DFT results

Formula & Case & Functional & Surface preparation energy (distortion to the adsorption geometry) [eV] & Adsorbate preparation energy [eV] & Interaction energy of the deformed adsorbate and surface [eV] & non-local van der Waals contribution to the adsorption energy [eV] \\
\hline
Si(OEt)4 adsorbed on bare Ge(100), with buckled dimers (p(2×2)) & associative (non-dissociative) adsorption at 0.78 nm⁻² & r2SCAN+rVV10 & 0.11 & 0.28 & -1.68 & -0.69 \\